Computed values

Li2Ba2AcN3 (P3m1); rev-vdW-DF2; volume per atom: 21.1 Å³/atom
NiFeCl4 (Imma, no. 74); r2SCAN+rVV10; volume per atom: 20.4 Å³/atom
YMnNi (Pnma); r2SCAN; volume per atom: 18.2 Å³/atom
MgHfCo4 (F-43m, no. 216); PBE; volume per atom: 13.3 Å³/atom